Calculated properties

Within PBEsol+U+V (each end's U and V by linear response), tavorite-type LiV(PO4)F is found to have a V_avg for 100% Li extraction from PBEsol+U+V of 4.42 V.